Computed values

## Pd$_6$Ge$_2$As (10$\bar{1}$0) surface [P$\bar{6}$2m], 11.9 Å thick
rMS-RPBEl results
E$_{vac}$ − E$_F$: 4.5 eV

## Ca3Mg2Al7, (100) film, about 14 Å thick (on the ordered crystal's own axes)
SCAN+rVV10 results
remark: doubtful: a label or description may not fit the structure that was computed
E$_{vac}$ − E$_F$: 3.5 eV

## ordered Ta$_{0.5}$Nb$_{0.5}$N (100) surface [Imm2], 8.7 Å thick
LDA results
remark: doubtful
E$_{vac}$ − E$_F$: 5.0 eV

## BaMg$_2$Au (11$\bar{2}$0) surface [R3m], 9.6 Å thick
r2SCAN+SOC results
E$_{vac}$ − E$_F$: 2.9 eV